Relaxed structures from a DFT study of these cases:
- an In vacancy with added 3 H near the interface of amorphous HfO2 on amorphous In2O3
- an In vacancy near the interface of amorphous HfO2 on amorphous In2O3

They can include metastable forms and reference structures, such as a clean host or a free molecule. Learned potentials proposed many of the starting structures, and made any amorphous part.

A periodic cell (H3Hf40In51O158, charge +4, net moment 2 μB), relaxed in r2SCAN:
252
Lattice="11 0 0 0 11 0 0 0 26.2338" pbc="T T T"
O 9.558 7.166 0.189
Hf 7.733 8.182 0.202
O 5.859 9.423 0.312
O 10.993 4.613 0.433
Hf 5.764 5.364 0.36
In 1.847 5.679 0.378
In 9.839 0.276 0.648
O 1.073 0.919 0.592
O 4.049 6.311 0.561
O 7.747 0.982 0.755
O 2.72 3.722 0.938
O 2.74 9.799 1.034
In 4.12 8.304 1.103
In 5.855 0.297 1.499
In 0.803 2.996 1.456
O 3.959 1.336 1.725
O 8.643 9.35 1.673
O 6.925 7.002 1.794
In 10.708 8.289 1.82
O 1.535 7.237 1.897
O 9.922 2.01 1.954
In 7.96 2.861 1.95
O 5.816 4.363 2.107
In 2.209 0.192 2.437
O 6.37 1.885 2.963
In 4.394 2.985 2.971
O 1.089 4.781 2.993
O 0.228 10.199 2.97
O 4.3 7.619 3.1
O 1.553 2.004 3.287
O 8.505 4.391 3.31
In 7.435 8.696 3.269
O 5.82 10.067 3.284
In 2.607 6.345 3.433
In 6.78 5.574 3.476
O 9.872 7.481 3.7
In 10.539 1.381 3.852
In 10.345 5.403 3.916
O 3.6 4.556 4.176
O 2.724 10.433 4.447
In 6.419 0.593 4.687
O 8.572 1.371 4.724
In 1.738 3.597 4.745
O 6.993 7.173 4.718
O 10.574 3.322 4.784
In 4.253 8.843 4.791
In 0.836 9.41 4.838
O 4.405 1.939 4.887
O 2.201 7.826 4.987
O 7.961 9.659 5.115
O 6.658 4.436 5.441
In 8.569 3.406 5.508
O 0.153 0.438 5.599
O 1.135 5.422 5.707
In 8.9 7.683 5.735
O 9.32 5.589 5.878
In 3.11 0.686 6.118
O 4.976 10.439 6.066
In 9.181 10.867 6.193
O 4.513 7.288 6.283
In 5.285 3.103 6.356
O 10.468 8.95 6.412
O 6.781 1.606 6.567
O 2.035 2.543 6.576
In 6.245 6.215 6.644
In 2.636 6.508 6.675
In 10.815 4.997 7.314
O 9.718 3.108 7.395
O 7.558 7.718 7.442
In 0.38 1.579 7.518
O 4.815 4.671 7.627
O 1.744 10.82 7.724
In 5.764 0.213 7.867
O 4.216 1.724 7.95
O 9.773 0.33 8.103
O 1.914 5.06 8.231
O 2.072 7.758 8.248
O 10.621 6.841 8.421
In 0.424 9.092 8.359
O 7.616 5.165 8.489
In 3.059 3.399 8.562
H 6.086 7.643 8.679
In 8.666 7.027 9.044
O 4.403 10.163 9.063
In 8.687 3.445 9.235
O 5.407 7.137 9.166
O 6.95 0.95 9.399
O 1.461 2.118 9.408
In 3.662 8.306 9.395
In 2.712 0.341 9.599
In 5.841 5.078 9.599
O 10.485 4.479 9.682
O 9.741 9.117 9.679
In 1.101 6.047 9.879
In 8.816 0.092 9.95
O 6.924 9.302 10.03
O 4.282 3.848 10.279
O 1.854 9.554 10.33
O 9.441 1.983 10.667
O 7.085 3.555 10.704
In 5.589 1.962 10.754
O 6.037 9.671 10.773
In 0.32 2.998 11.041
O 3.096 7.01 10.982
O 8.167 7.136 11.036
O 3.733 1.171 11.239
O 1.625 4.658 11.522
O 0.373 7.097 11.534
In 9.732 8.405 11.714
O 5.807 5.663 11.798
H 6.106 4.757 11.997
In 3.606 5.217 12.024
O 8.863 10.352 11.989
In 1.94 8.457 12.103
O 6.724 1.247 12.333
In 8.191 2.808 12.413
H 5.483 8.769 12.388
O 0.917 1.721 12.745
O 10.054 3.827 12.719
In 7.335 6.782 12.903
In 3.009 2.093 12.96
In 10.997 5.602 13.03
O 4.389 3.599 13.163
O 6.059 8.667 13.157
O 0.24 9.205 13.229
In 7.191 10.534 13.351
In 10.285 0.022 13.467
O 9.34 7.142 13.486
O 3.3 9.008 13.549
O 9.178 1.709 13.973
O 7.102 3.644 14.145
O 3.816 6.088 14.083
O 1.369 4.146 14.23
O 3.633 0.969 14.565
Hf 0.07 2.716 14.607
O 6.354 6.311 14.639
O 8.803 9.634 14.638
O 0.656 6.602 14.73
In 2.23 10.43 14.79
Hf 5.282 4.387 14.872
Hf 4.529 8.04 14.897
O 0.487 0.613 15.117
O 6.829 0.508 15.173
Hf 10.36 8.165 15.189
Hf 2.286 5.574 15.502
Hf 7.885 2.363 15.615
O 9.616 3.761 15.599
O 1.181 8.911 15.699
O 6.261 8.625 15.797
O 3.484 3.943 15.896
O 3.836 9.774 16.109
Hf 4.865 0.69 16.235
O 9.098 6.647 16.231
O 5.837 2.715 16.254
O 3.321 7.226 16.326
Hf 8.036 10.218 16.548
O 9.104 0.97 16.559
O 0.836 2.542 16.566
Hf 7.098 6.972 16.587
O 5.664 5.428 16.748
O 9.98 9.442 16.898
Hf 9.351 4.838 17.28
O 1.641 5.141 17.345
Hf 0.049 0.872 17.417
Hf 2.229 8.614 17.412
O 8.006 3.335 17.465
O 6.208 10.839 17.507
O 3.585 1.259 17.609
Hf 2.507 3.219 17.667
O 7.791 8.489 17.79
O 1.441 10.48 17.892
Hf 6.209 4.068 18.051
O 0.597 7.567 18.063
O 7.629 5.706 18.273
O 4.35 3.528 18.539
O 10.55 4.543 18.775
O 8.448 10.501 18.8
O 1.449 1.778 18.928
Hf 9.919 8.717 18.859
O 10.036 1.665 19.036
O 3.142 9.165 19.172
Hf 6.538 9.772 19.161
Hf 1.151 5.923 19.35
O 5.796 7.92 19.304
Hf 2.877 0.25 19.398
O 3.075 6.421 19.47
O 2.089 3.999 19.624
O 8.986 7.329 19.908
O 4.926 10.803 19.927
Hf 0.19 3.028 20.14
O 6.077 4.56 20.095
Hf 7.1 6.499 20.251
O 10.466 10.033 20.254
Hf 8.912 0.698 20.444
Hf 4.06 3.742 20.526
Hf 3.989 7.767 20.46
O 7.17 1.89 20.593
O 0.429 7.548 20.564
O 3.635 1.783 20.787
O 7.171 10.326 21.07
O 0.252 5.007 21.158
O 1.893 10.86 21.206
O 8.409 5.211 21.253
O 9.552 2.573 21.355
Hf 5.597 0.866 21.549
O 5.44 6.793 21.483
Hf 0.82 9.198 21.706
Hf 7.425 3.58 21.838
Hf 9.863 6.615 21.826
O 1.064 2.558 21.988
O 3.179 4.825 21.951
O 7.767 7.66 22.011
O 2.741 8.178 21.974
O 5.344 2.934 22.151
O 9.305 0.216 22.397
O 9.99 8.614 22.614
O 4.24 0.001 22.748
Hf 2.465 1.172 22.839
Hf 8.046 9.63 22.893
Hf 1.295 4.528 22.986
O 0.66 6.568 23.132
O 6.427 4.896 23.159
Hf 10.214 1.883 23.308
Hf 6.416 6.909 23.386
O 6.764 0.432 23.536
O 8.183 2.875 23.529
Hf 4.41 4.479 23.608
O 6.157 8.94 23.649
O 2.992 2.912 23.804
O 1.161 9.155 23.777
O 0.812 0.71 23.869
O 9.23 6.354 23.869
O 4.499 6.54 23.896
Hf 2.601 7.416 23.926
O 10.739 3.764 23.994
O 2.484 5.313 24.474
Hf 5.022 10.392 24.549
Hf 10.482 7.948 24.644
O 8.585 9.078 24.8
O 3.16 0.536 24.876
O 3.524 8.966 24.956
O 9.342 1.222 25.052
Hf 7.411 1.834 25.076
In 9.428 4.875 25.357
O 6.832 6.631 25.424
O 5.055 3.886 25.458
O 1.288 7.426 25.529
Hf 1.725 10.241 25.509
O 5.516 1.117 25.683
In 3.609 2.291 25.947
O 7.787 3.766 26.211
O 10.863 9.554 26.211

A periodic cell (H3Hf40In51O158, charge +4, net moment 2 μB), relaxed in r2SCAN:
252
Lattice="11 0 0 0 11 0 0 0 26.2338" pbc="T T T"
Hf 7.713 8.155 0.212
Hf 5.691 5.34 0.337
O 9.521 7.139 0.253
O 5.837 9.45 0.283
In 1.876 5.579 0.407
O 10.988 4.549 0.469
In 9.757 0.199 0.647
O 1.047 0.813 0.558
O 3.984 6.313 0.551
O 7.694 0.936 0.78
O 2.723 3.625 0.988
O 2.626 9.585 1.135
In 4.235 8.278 1.173
In 0.755 2.822 1.307
In 5.751 0.317 1.448
O 3.808 1.237 1.624
O 8.64 9.369 1.685
O 6.727 7.199 1.786
In 10.666 8.323 1.837
O 9.896 1.948 1.909
O 1.444 7.072 1.999
In 7.924 2.818 2.087
O 5.681 4.509 2.133
In 2.131 0.145 2.438
In 4.216 3.025 2.749
O 6.122 1.963 2.773
O 1.16 4.959 2.917
O 8.404 4.674 2.951
O 0.226 10.142 3.004
O 1.42 2.019 3.229
O 4.252 7.629 3.18
In 7.349 8.958 3.279
O 5.644 10.161 3.278
In 6.688 5.792 3.431
In 10.237 5.285 3.645
In 2.592 6.424 3.708
O 10.072 7.411 3.671
In 10.35 1.459 3.905
O 3.616 4.525 4.191
O 8.303 1.964 4.251
O 2.691 10.555 4.487
In 6.366 0.864 4.64
O 7.189 7.406 4.638
O 10.552 3.433 4.733
In 1.714 3.567 4.693
O 4.282 2.017 4.754
In 4.258 9.009 4.805
In 0.865 9.516 4.92
O 7.89 10.251 4.892
O 2.257 7.968 5.15
O 6.637 4.825 5.397
In 9.122 7.535 5.543
O 10.82 0.446 5.629
O 1.413 5.475 5.629
In 8.398 3.492 5.687
O 9.377 5.504 5.777
In 5.026 3.578 5.887
In 3.129 0.804 6.149
O 5.045 10.669 6.075
O 4.644 7.436 6.168
O 6.633 2.139 6.434
O 10.525 8.874 6.437
O 1.872 2.502 6.494
In 9.097 10.482 6.457
In 2.899 6.431 6.792
In 6.361 6.531 6.774
In 10.956 5.004 7.098
O 7.878 8.03 7.202
O 4.372 4.855 7.353
O 9.756 3.221 7.455
In 0.289 1.54 7.552
O 1.659 10.8 7.693
In 5.754 0.541 7.865
O 4.004 1.713 8.002
O 9.568 0.404 8.18
O 1.75 4.933 8.265
O 10.753 6.765 8.311
O 2.28 7.673 8.337
O 7.594 5.37 8.384
In 0.645 9.007 8.425
In 3.132 3.488 8.602
In 8.831 7.252 8.836
O 5.586 7.263 8.903
O 4.474 10.28 9.049
H 6.248 7.968 9.09
In 8.703 3.51 9.274
O 6.914 1.323 9.357
O 1.405 2.15 9.385
In 3.841 8.408 9.481
In 2.768 0.438 9.566
O 9.883 9.022 9.664
O 7.17 9.343 9.815
In 6.134 5.38 9.907
In 1.121 6.001 9.897
In 8.598 0.13 10.019
O 10.302 4.643 10.11
O 4.486 4.061 10.177
O 1.932 9.61 10.305
O 9.435 1.984 10.69
O 7.233 3.754 10.796
O 6.265 9.49 10.778
In 5.586 2.214 10.853
H 9.083 5.899 10.863
O 8.476 6.689 10.872
O 3.129 7.055 10.955
In 0.322 2.963 11.069
O 3.686 1.427 11.209
O 1.758 4.615 11.535
O 0.445 7.083 11.551
In 9.8 8.389 11.703
O 5.766 6.147 11.779
In 3.792 5.312 12.006
O 8.874 10.293 11.971
In 1.992 8.49 12.07
O 6.811 1.3 12.258
H 5.649 8.621 12.327
In 8.245 2.871 12.461
O 0.899 1.674 12.764
O 10.131 3.796 12.861
In 2.962 2.222 13.017
In 0.184 5.523 12.981
In 7.317 6.707 12.968
O 4.489 3.616 13.125
O 6.095 8.648 13.191
O 0.261 9.188 13.205
In 7.145 10.534 13.252
O 9.297 7.144 13.399
In 10.267 10.989 13.479
O 3.305 9 13.562
O 9.181 1.678 13.994
O 3.811 6.076 14.108
O 7.151 3.631 14.217
O 1.477 4.041 14.229
O 3.611 0.985 14.56
Hf 0.077 2.676 14.617
O 8.814 9.599 14.613
O 6.323 6.27 14.711
O 0.628 6.505 14.749
In 2.225 10.416 14.781
Hf 5.313 4.35 14.886
Hf 4.54 8.02 14.891
O 6.819 0.451 15.13
O 0.472 0.575 15.141
Hf 10.343 8.113 15.166
Hf 2.313 5.533 15.52
Hf 7.893 2.297 15.641
O 9.639 3.689 15.656
O 1.165 8.863 15.677
O 6.272 8.585 15.824
O 3.511 3.905 15.913
O 3.831 9.751 16.098
Hf 4.861 0.659 16.219
O 9.063 6.585 16.214
O 5.847 2.654 16.272
O 3.328 7.202 16.339
Hf 8.02 10.138 16.51
O 9.099 0.886 16.57
O 0.859 2.507 16.584
Hf 7.074 6.911 16.626
O 5.659 5.362 16.805
O 9.945 9.317 16.874
Hf 9.35 4.79 17.299
Hf 0.052 0.848 17.416
O 1.677 5.108 17.372
Hf 2.207 8.578 17.398
O 8.016 3.276 17.494
O 6.214 10.804 17.492
O 3.58 1.202 17.611
Hf 2.519 3.173 17.678
O 7.776 8.432 17.822
O 1.419 10.437 17.887
Hf 6.218 3.997 18.083
O 0.605 7.524 18.104
O 7.635 5.648 18.307
O 4.357 3.452 18.565
O 10.563 4.499 18.79
O 8.456 10.441 18.801
O 1.448 1.726 18.944
Hf 9.889 8.665 18.855
O 10.033 1.616 19.046
Hf 6.533 9.727 19.147
O 3.122 9.097 19.176
O 5.794 7.873 19.336
Hf 2.873 0.194 19.394
Hf 1.163 5.873 19.377
O 2.086 3.941 19.645
O 3.097 6.331 19.551
O 9.007 7.259 19.929
O 4.914 10.748 19.924
O 6.074 4.507 20.124
Hf 0.185 2.975 20.151
Hf 7.101 6.447 20.265
O 10.457 9.955 20.272
Hf 8.907 0.636 20.443
Hf 4.046 3.689 20.539
Hf 3.989 7.724 20.491
O 7.162 1.831 20.596
O 0.456 7.466 20.627
O 3.623 1.726 20.796
O 7.162 10.264 21.064
O 0.244 4.942 21.193
O 1.888 10.785 21.207
O 8.401 5.156 21.285
O 9.543 2.515 21.366
O 5.441 6.731 21.512
Hf 5.59 0.806 21.551
Hf 0.814 9.129 21.732
Hf 7.422 3.515 21.849
Hf 9.864 6.552 21.85
O 1.053 2.496 22.004
O 3.158 4.747 21.991
O 7.773 7.6 22.029
O 2.751 8.109 22.028
O 5.335 2.875 22.166
O 9.289 0.152 22.397
O 9.991 8.544 22.647
O 4.223 10.934 22.737
Hf 2.437 1.083 22.83
Hf 8.031 9.577 22.899
Hf 1.279 4.456 23.015
O 6.428 4.821 23.2
O 0.645 6.486 23.201
Hf 10.197 1.807 23.313
Hf 6.427 6.838 23.4
O 6.747 0.36 23.526
O 8.18 2.811 23.539
Hf 4.412 4.406 23.609
O 6.147 8.865 23.659
O 0.783 0.613 23.84
O 2.98 2.823 23.826
O 1.154 9.051 23.82
O 9.214 6.283 23.915
O 4.507 6.455 23.933
O 10.739 3.675 24.044
Hf 2.604 7.335 23.976
O 2.475 5.228 24.514
Hf 5.015 10.333 24.529
Hf 10.465 7.869 24.677
O 8.582 9.032 24.806
O 3.124 0.417 24.878
O 3.527 8.888 24.989
O 9.321 1.16 25.062
Hf 7.397 1.811 25.115
In 9.393 4.775 25.381
O 4.996 3.837 25.486
O 6.837 6.593 25.451
Hf 1.734 10.103 25.546
O 5.478 1.102 25.627
O 1.283 7.361 25.615
In 3.567 2.21 25.88
O 7.755 3.679 26.223
O 10.836 9.491 26.225

A periodic cell (H3Hf40In51O158, charge +4, net moment 2 μB), relaxed in r2SCAN:
252
Lattice="11 0 0 0 11 0 0 0 26.2338" pbc="T T T"
O 7.779 3.72 0.014
O 9.508 7.128 0.213
Hf 7.659 8.139 0.231
O 5.806 9.396 0.299
Hf 5.82 5.326 0.352
In 1.928 5.511 0.385
O 4.067 6.24 0.448
O 0.007 4.543 0.528
O 0.991 0.857 0.558
In 9.762 0.196 0.68
O 7.696 0.921 0.801
O 2.741 3.594 0.994
O 2.671 9.764 1.022
In 4.022 8.219 1.067
In 0.762 2.846 1.442
In 5.728 0.266 1.462
O 3.809 1.244 1.639
O 6.795 6.977 1.664
O 1.674 7.189 1.729
O 8.661 9.318 1.681
In 10.795 8.223 1.783
O 9.89 1.918 1.983
In 7.92 2.803 2.13
O 5.723 4.447 2.145
In 2.127 0.14 2.452
O 6.122 1.909 2.779
In 4.238 3.007 2.76
O 8.445 4.645 3.001
O 1.212 4.748 2.975
O 0.269 10.054 2.981
O 4.312 7.57 3.058
O 1.404 1.924 3.314
In 7.446 9.05 3.326
O 5.673 10.14 3.331
In 6.719 5.785 3.418
In 2.572 6.369 3.49
O 10.26 7.313 3.64
In 10.314 5.181 3.652
In 10.307 1.401 3.982
O 3.651 4.517 4.199
O 8.264 1.985 4.281
O 2.743 10.499 4.512
O 7.331 7.419 4.572
In 6.374 0.881 4.665
In 1.721 3.532 4.737
In 4.286 8.938 4.702
O 4.315 1.996 4.796
O 10.535 3.354 4.811
In 0.924 9.433 4.884
O 7.967 10.332 4.889
O 2.312 7.857 4.983
O 6.684 4.871 5.392
In 9.264 7.468 5.475
O 10.825 0.34 5.662
In 8.436 3.511 5.707
O 1.379 5.414 5.69
In 5.037 3.655 5.816
O 9.427 5.481 5.853
O 4.744 7.371 6.026
O 5.092 10.659 6.145
In 3.155 0.757 6.175
O 10.644 8.772 6.427
O 6.629 2.227 6.476
O 1.909 2.459 6.547
In 9.114 10.291 6.531
In 2.958 6.39 6.665
In 6.485 6.615 6.724
O 8.033 8.149 7.131
In 10.99 5.018 7.215
O 4.318 4.796 7.34
In 0.27 1.477 7.542
O 9.77 3.207 7.487
O 1.682 10.76 7.748
In 5.836 0.679 7.8
O 2.449 7.845 8.023
O 3.964 1.572 8.129
O 9.49 0.413 8.16
O 7.617 5.501 8.339
O 1.783 4.98 8.351
In 0.708 8.906 8.427
O 10.818 6.793 8.472
In 3.085 3.433 8.573
O 5.533 7.241 8.835
In 8.853 7.321 8.854
H 6.196 7.91 9.093
In 8.744 3.438 9.287
O 4.619 10.172 9.289
O 1.338 2.084 9.387
O 6.859 1.156 9.464
In 3.763 8.245 9.501
In 2.698 0.402 9.607
O 9.964 9.073 9.721
O 7.33 9.187 9.736
In 6.124 5.335 9.822
In 8.645 0.072 10.044
O 4.525 3.973 10.1
O 10.307 4.568 10.105
In 1.078 5.809 10.093
H 5.184 10.291 10.071
O 2.01 9.478 10.302
O 9.42 1.93 10.726
O 7.249 3.727 10.717
O 6.543 9.115 10.811
In 5.546 2.218 10.871
H 8.977 5.929 10.921
O 8.436 6.751 10.881
O 2.963 6.911 10.905
In 0.308 2.907 11.117
O 3.687 1.306 11.229
O 1.929 4.297 11.449
O 5.711 6.081 11.688
O 0.38 6.939 11.721
In 9.79 8.382 11.745
In 3.786 5.245 11.981
O 8.799 10.266 12.016
In 1.927 8.387 12.121
O 6.746 1.304 12.286
In 8.184 2.862 12.461
O 0.878 1.664 12.814
O 10.071 3.78 12.821
In 7.099 6.997 12.877
In 2.929 2.259 12.953
O 4.513 3.582 13.102
O 0.206 9.205 13.206
In 6.992 10.498 13.244
In 10.748 5.606 13.271
O 5.961 8.731 13.294
O 9.168 7.177 13.447
In 10.169 10.986 13.529
O 3.191 9.026 13.562
O 9.153 1.716 14.011
O 3.809 6.08 14.065
O 7.121 3.655 14.203
O 1.339 4.156 14.237
O 3.564 1.062 14.552
Hf 0.054 2.689 14.628
O 6.324 6.321 14.689
O 8.787 9.615 14.676
Hf 4.57 8.1 14.807
In 2.192 10.48 14.751
Hf 5.298 4.413 14.856
O 0.564 6.597 14.858
O 6.794 0.491 15.138
O 0.416 0.586 15.164
Hf 10.311 8.207 15.251
Hf 2.295 5.586 15.493
Hf 7.858 2.344 15.633
O 9.623 3.777 15.623
O 1.136 8.945 15.696
O 3.476 3.948 15.881
O 6.202 8.619 15.948
O 3.819 9.816 16.049
Hf 4.832 0.702 16.193
O 5.825 2.706 16.271
O 9.074 6.661 16.26
O 3.297 7.251 16.287
Hf 7.987 10.212 16.534
O 9.065 0.952 16.581
O 0.827 2.525 16.585
Hf 7.044 6.957 16.612
O 5.64 5.4 16.783
O 9.973 9.48 16.926
Hf 9.344 4.842 17.296
Hf 0.028 0.842 17.412
O 1.658 5.145 17.363
Hf 2.215 8.609 17.37
O 8.01 3.329 17.48
O 6.185 10.866 17.506
O 3.57 1.247 17.608
Hf 2.495 3.214 17.656
O 7.819 8.48 17.83
O 1.438 10.477 17.895
Hf 6.196 4.03 18.053
O 0.589 7.584 18.126
O 7.612 5.685 18.293
O 4.332 3.5 18.549
O 10.544 4.537 18.807
Hf 9.854 8.707 18.844
O 8.42 10.502 18.82
O 1.437 1.762 18.941
O 10.026 1.635 19.058
O 3.147 9.134 19.14
Hf 6.511 9.77 19.141
O 5.801 7.9 19.3
Hf 2.866 0.23 19.367
Hf 1.159 5.903 19.365
O 3.087 6.371 19.524
O 2.071 3.977 19.639
O 9.024 7.259 19.924
O 4.903 10.785 19.931
Hf 0.176 3.001 20.141
O 6.075 4.515 20.11
Hf 7.098 6.461 20.234
O 10.436 9.967 20.277
Hf 3.993 7.761 20.448
Hf 8.899 0.671 20.456
Hf 4.048 3.714 20.527
O 7.159 1.849 20.608
O 0.477 7.468 20.675
O 3.608 1.755 20.811
O 7.143 10.286 21.073
O 0.249 4.965 21.228
O 1.875 10.809 21.195
O 8.398 5.174 21.267
O 9.538 2.547 21.38
O 5.437 6.754 21.46
Hf 5.583 0.828 21.559
Hf 0.8 9.166 21.728
Hf 7.424 3.534 21.849
Hf 9.847 6.564 21.825
O 1.045 2.504 21.996
O 3.174 4.774 21.972
O 7.77 7.625 22.015
O 2.768 8.164 22.004
O 5.335 2.892 22.168
O 9.285 0.178 22.414
O 9.973 8.571 22.632
O 4.221 10.93 22.731
Hf 2.454 1.107 22.797
Hf 8.001 9.615 22.891
Hf 1.324 4.403 23.016
O 6.433 4.853 23.165
O 0.754 6.516 23.151
Hf 10.177 1.845 23.337
Hf 6.404 6.869 23.354
O 6.731 0.375 23.542
O 8.167 2.809 23.546
Hf 4.431 4.42 23.608
O 6.12 8.889 23.638
O 2.966 2.853 23.793
O 1.135 9.081 23.826
O 0.797 0.65 23.854
O 9.308 6.3 23.883
O 4.493 6.491 23.853
Hf 2.637 7.364 23.907
O 10.753 3.708 24.062
O 2.524 5.218 24.495
Hf 5.016 10.345 24.537
Hf 10.38 7.98 24.649
O 3.155 0.483 24.836
O 8.541 9.063 24.81
O 3.469 8.892 24.995
O 9.317 1.171 25.085
Hf 7.399 1.842 25.152
In 9.444 4.868 25.446
O 6.871 6.593 25.361
O 1.13 7.124 25.419
O 5.07 3.815 25.452
Hf 1.69 10.265 25.49
O 5.495 1.081 25.657
In 3.613 2.239 25.883
O 10.862 9.469 26.207

A periodic cell (H3Hf40In51O158, charge +4, net moment 2 μB), relaxed in r2SCAN:
252
Lattice="11 0 0 0 11 0 0 0 26.2338" pbc="T T T"
O 7.752 3.729 0.001
O 9.553 7.15 0.225
Hf 7.743 8.177 0.221
Hf 5.772 5.305 0.315
O 5.819 9.429 0.301
In 1.888 5.628 0.411
O 0.006 4.572 0.476
O 4.064 6.282 0.487
O 1.023 0.867 0.583
In 9.783 0.227 0.677
O 7.69 0.962 0.791
O 2.745 3.651 0.992
O 2.723 9.719 1.06
In 4.131 8.227 1.169
In 5.723 0.3 1.441
In 0.772 2.895 1.446
O 3.798 1.266 1.635
O 8.687 9.402 1.66
O 6.837 7.206 1.794
In 10.813 8.262 1.789
O 1.629 7.175 1.901
O 9.879 1.977 1.977
In 7.9 2.842 2.103
O 5.723 4.507 2.134
In 2.12 0.15 2.435
In 4.225 3.042 2.723
O 6.11 1.95 2.761
O 1.138 4.692 2.967
O 8.378 4.663 3.042
O 0.28 10.076 2.997
O 4.325 7.513 3.17
In 7.385 9.005 3.24
O 1.383 1.916 3.328
O 5.632 10.158 3.313
In 6.663 5.855 3.429
In 10.264 5.214 3.63
In 2.506 6.363 3.583
O 10.126 7.34 3.615
In 10.276 1.45 3.972
O 3.622 4.513 4.171
O 8.23 2.013 4.321
O 2.751 10.529 4.532
In 6.366 0.885 4.633
O 7.191 7.48 4.64
In 1.699 3.515 4.718
In 4.264 8.969 4.72
O 4.34 2.006 4.799
O 7.959 10.312 4.823
O 10.512 3.387 4.855
In 0.903 9.503 4.913
O 2.26 7.91 5.057
O 6.621 4.964 5.434
In 9.166 7.526 5.456
O 1.387 5.452 5.61
O 10.798 0.394 5.654
In 8.395 3.568 5.727
In 5.005 3.702 5.776
O 9.38 5.527 5.805
In 3.183 0.766 6.198
O 5.151 10.731 6.172
O 4.602 7.596 6.265
O 10.582 8.823 6.427
O 6.64 2.336 6.529
In 9.075 10.353 6.483
O 1.944 2.479 6.551
In 2.864 6.455 6.703
In 6.366 6.701 6.75
In 10.963 5.037 7.095
O 7.974 8.123 7.148
O 4.215 4.808 7.284
In 0.258 1.529 7.512
O 9.82 3.243 7.503
O 1.649 10.79 7.71
In 5.889 0.815 7.788
O 9.419 0.495 8.114
O 3.967 1.542 8.199
O 1.704 4.923 8.292
O 2.292 7.703 8.294
O 7.749 5.296 8.407
O 10.754 6.806 8.38
In 0.604 8.983 8.441
In 3.075 3.426 8.512
O 5.686 6.979 8.779
In 8.778 7.196 8.804
In 8.806 3.608 9.305
In 4.033 8.002 9.314
O 1.337 2.148 9.393
O 4.336 10.044 9.456
O 6.667 0.777 9.643
O 9.693 9.081 9.633
In 2.614 0.41 9.65
O 7.019 9.066 9.668
In 6.13 5.257 9.838
In 1.105 5.968 9.926
In 8.689 0.15 10.024
H 5.084 10.375 9.973
O 4.428 3.971 10.145
O 10.32 4.683 10.255
O 1.483 9.752 10.323
O 9.423 2.002 10.696
O 7.182 3.599 10.705
O 6.506 8.853 10.75
H 9.009 5.967 10.943
O 8.41 6.75 10.871
O 3.061 7.079 10.943
In 5.458 2.198 11.002
In 0.328 2.947 11.111
O 3.592 1.299 11.34
O 0.375 7.086 11.535
O 1.755 4.615 11.58
O 5.759 6.057 11.726
In 9.738 8.402 11.688
In 1.868 8.546 11.935
In 3.785 5.318 11.989
O 8.781 10.296 11.971
O 6.727 1.308 12.379
In 8.194 2.87 12.469
O 0.847 1.646 12.784
O 10.102 3.775 12.891
In 7.145 6.971 12.919
H 3.984 9.65 12.926
In 0.111 5.523 12.957
In 2.89 2.302 13.099
O 4.514 3.599 13.085
O 0.205 9.179 13.188
O 5.937 8.785 13.277
In 7.094 10.511 13.339
O 9.198 7.202 13.397
O 3.27 9.182 13.396
In 10.237 10.994 13.462
O 9.151 1.678 13.996
O 3.812 6.104 14.061
O 7.147 3.658 14.23
O 1.502 3.984 14.218
O 3.593 1.037 14.6
Hf 0.045 2.675 14.632
O 8.815 9.624 14.644
O 6.29 6.357 14.714
O 0.603 6.48 14.712
Hf 5.328 4.398 14.866
Hf 4.681 8.054 14.887
In 2.197 10.52 14.921
Hf 10.338 8.123 15.143
O 6.842 0.472 15.197
O 0.409 0.581 15.154
Hf 2.324 5.551 15.483
O 1.218 8.827 15.592
Hf 7.894 2.316 15.653
O 9.635 3.704 15.66
O 3.536 3.938 15.884
O 6.29 8.59 15.947
O 3.916 9.764 15.973
Hf 4.908 0.697 16.231
O 9.092 6.594 16.22
O 5.856 2.671 16.279
O 3.353 7.21 16.301
O 9.113 0.919 16.59
O 0.869 2.5 16.584
Hf 8.059 10.169 16.555
Hf 7.117 6.915 16.661
O 5.709 5.357 16.786
O 10.004 9.35 16.87
Hf 9.362 4.795 17.31
O 1.691 5.112 17.339
Hf 0.062 0.847 17.434
Hf 2.209 8.534 17.372
O 8.031 3.278 17.51
O 6.218 10.811 17.529
O 3.619 1.215 17.622
Hf 2.53 3.185 17.667
O 7.855 8.435 17.846
O 1.507 10.46 17.752
Hf 6.235 4.004 18.089
O 0.61 7.515 18.061
O 7.659 5.65 18.321
O 4.365 3.481 18.548
O 10.587 4.5 18.778
O 8.473 10.462 18.799
O 1.463 1.715 18.938
Hf 9.906 8.656 18.855
O 10.044 1.633 19.054
O 3.119 9.103 19.122
Hf 6.556 9.717 19.161
O 5.817 7.855 19.282
Hf 2.9 0.19 19.378
Hf 1.179 5.872 19.365
O 3.101 6.363 19.505
O 2.102 3.943 19.622
O 9.003 7.274 19.942
O 4.918 10.684 19.963
O 6.08 4.511 20.127
Hf 0.202 2.978 20.156
O 10.497 9.978 20.228
Hf 7.108 6.451 20.286
Hf 8.917 0.655 20.449
Hf 4.069 3.682 20.534
Hf 4.004 7.748 20.452
O 7.17 1.838 20.596
O 0.45 7.48 20.57
O 3.661 1.718 20.765
O 7.19 10.271 21.063
O 0.263 4.945 21.17
O 1.905 10.798 21.19
O 8.418 5.152 21.275
O 9.553 2.526 21.374
O 5.442 6.775 21.49
Hf 5.607 0.799 21.568
Hf 0.829 9.136 21.701
Hf 9.878 6.553 21.84
Hf 7.431 3.522 21.857
O 1.072 2.503 21.99
O 3.175 4.753 21.962
O 7.775 7.597 22.039
O 2.753 8.128 21.976
O 5.343 2.877 22.168
O 9.312 0.16 22.394
O 9.999 8.554 22.609
O 4.228 10.946 22.742
Hf 2.446 1.095 22.826
Hf 8.048 9.587 22.9
Hf 1.296 4.463 23.006
O 0.679 6.507 23.135
O 6.427 4.851 23.172
Hf 10.195 1.823 23.334
Hf 6.412 6.867 23.407
O 6.754 0.382 23.521
O 8.179 2.826 23.552
Hf 4.413 4.423 23.601
O 6.157 8.893 23.653
O 2.975 2.848 23.807
O 1.16 9.09 23.778
O 0.793 0.644 23.854
O 9.261 6.293 23.899
O 4.497 6.477 23.89
Hf 2.599 7.355 23.935
O 10.747 3.698 24.029
O 2.486 5.245 24.498
Hf 5.011 10.335 24.545
Hf 10.479 7.899 24.65
O 8.601 9.049 24.793
O 3.128 0.46 24.857
O 3.513 8.911 24.945
O 9.316 1.171 25.074
Hf 7.39 1.823 25.129
In 9.425 4.814 25.396
O 6.863 6.612 25.437
O 5.03 3.821 25.458
O 1.278 7.37 25.546
Hf 1.728 10.155 25.517
O 5.476 1.099 25.635
In 3.551 2.235 25.881
O 10.862 9.514 26.208
